Calculated properties

| Compound | Symmetry | System | Theory | Remark | Result |
|---|---|---|---|---|---|
| aqueous cleavage of the Si-Si bond of SiH(NH2)2-SiH3 (a cluster model of silicon-rich nitride) by water | - | 3 further explicit waters, in pure water, associative path | r²SCAN-D4/SMD//B3LYP-D4 | this method missed its lab check | activation free energy at 25 °C (largest rise from the reactants or any earlier minimum) 58.0 kJ mol⁻¹; log10 of the Eyring rate constant per bond (s⁻¹) in pure water at 25 °C 2.6 |
| β-Ga2O3 | C2/m | Fe on Ga's site next to Mg on Ga's site, charge -1, spin 5/2, on the Ga site with 6 O at a mean 2.00 Å and the Ga site with 6 O at a mean 2.00 Å, about C1 symmetry, nucleus: O with 2 Ga at 1.84 to 1.97 Å, 1 Fe at 2.07 Å and 1 Mg at 2.14 Å, 2.07 Å from the atom with the most spin | hybrid DFT (HSE06) | the sign means little, as η is near 1 | oxygen-17 quadrupole coupling constant (QCC) -3.41 MHz; η_Q 0.93 |
| InAlP2 | P-4m2 | In-site Li (Li_In) | hybrid DFT (HSE06) | this charge state isn't settled | d_NN(Li–P) at q = +4 2.54 Å; lithium displacement from the lattice site in the +4 charge state 2.48 Å |
| gas-phase dissociation Sc(NMe2)2(OH) → Sc(NMe2)2 + OH | - | - | B2GP-PLYP-D3(BJ)//ωB97X-D3(BJ) | not checked against measurements | bond dissociation energy D_0 5.59 eV |
| gas-phase dissociative electron attachment e⁻ + ScCl2(NHtBu) → ScCl2⁻ + NHtBu | - | - | CCSD(T)//ωB97X-D3(BJ) | not checked against measurements; spin-contaminated | thermodynamic threshold (T = 0 K) 2.85 eV |
| titanium diboride (TiB2) | P6/mmm | Ti-site Rh (Rh_Ti), rich limits set by the pure elements or spontaneous vacancies, ignoring other compounds | optB86b-vdW on r²SCAN geometries | not checked against measurements; may not be converged with the cell's size | solution energy of Rh under Ti-rich conditions, relative to bulk Rh 4.51 eV; solution energy of Rh under B-rich conditions, relative to bulk Rh 1.22 eV |
| w-aluminum nitride | - | complex formed by Al-site Si and N-site O (Si_Al–O_N), charge -1, spin 1/2, about Cs symmetry, nucleus: Al with 4 N at 1.86 to 1.89 Å, 3.04 Å from the atom with the most spin, mean of 2 alike | DD-PBE0 on HSE06 geometries | the isotropic part lacks core polarization | isotropic component of the aluminum-27 hyperfine interaction 24.4 MHz; axial part b of the aluminum-27 hyperfine interaction (A∥ = A_iso + 2b) 0.99 MHz |
| oxygen vacancy near the a-Y2O3/a-SiO2 interface | - | 3.7 Å into the amorphous Y2O3 from interface 1, at a site bonded to 3 Y | HISS | one site in one model; shallow levels aren't counted; a lower structure may be missing | stable charge state at the VBM of amorphous Y2O3 2 e; charge state of lowest formation energy at the conduction band minimum of amorphous Y2O3 0.00 e |
| pristine hexagonal La2O3(0001) | - | reaction La* + 3 HCl(g) + pyridine(g) → La vacancy holding 3 H + LaCl3(py)(g) (py = pyridine) at a top La atom (originally bonded to 6 O), 1.20 nm² cell | ωB97M-V//r²SCAN+rVV10 | not checked against measurements | net reaction energy per atom removed -2.33 eV |
| SiF4 adsorbed on fluorinated anatase TiO2(101), with 5.2 terminal F and 5.2 bridging F per nm² | - | coverage 0.86 per nm², intact | r²SCAN+rVV10 | - | deformation energy of the substrate 0.01 eV; ΔE_def of the adsorbate 0.00 eV; ΔE_int of the deformed adsorbate and slab -0.31 eV; nonlocal dispersion contribution to the adsorption energy -0.18 eV; change in zero-point energy upon adsorption 0.01 eV; highest harmonic wavenumber of the adsorbate 1029 cm-1 |
| the reaction SiHC(CH3)(NCH3)2* → Me-amd* + SiH* on Ni(111) | - | Me-amd: N,N'-dimethylacetamidinate | harmonic transition-state theory on rev-vdW-DF2 | this method missed its lab check on barriers | log10 k_fwd (s⁻¹) at 200 °C 12.8; log10 k_fwd (s⁻¹) at 300 °C 12.8; log10 k_fwd (s⁻¹) at 400 °C 12.8; 300 °C reverse rate constant per site at unit coverages, log10(k/s⁻¹) -1.2 |
| amorphous In-Ga oxide (In:Ga = 2:1) | - | O atom (bonded to 4 In; 2.76 Å from the defect) at an O vacancy (charge 0; the missing O was bonded to 4 In; nearest metals In at 1.7 Å, In at 1.9 Å, In at 2.3 Å, In at 2.4 Å and Ga at 3.5 Å) | DFT (r2SCAN) | such values missed their lab check; a learned potential made the glass; it may ionize in a larger cell; the sign means little, as η is near 1 | C_Q(¹⁷O) -3.36 MHz; asymmetry parameter η of the electric field gradient tensor 0.93 |